Task: estimate the r2SCAN result for Cu1 Mo4 Ni1 Pt2 (space group Amm2, no. 38).
Answer: crystal density 12.97 g/cm³, mean nearest-neighbour distance 2.654 Å, cell parameter a 4.425 Å, unit cell dimension b 5.467 Å, unit cell dimension c 9.488 Å and average Cu-site bond length (12 nearest neighbors) 2.717 Å